Simulation summary

NH3 adsorbed on a free monolayer of MoSe2, coverage 0.66 per nm², intact by r²SCAN+rVV10 => closest-contact distance between adsorbate N and surface Se atoms not bonded to each other 3.39 Å, maximum change in N–H bond length upon adsorption 0.001 Å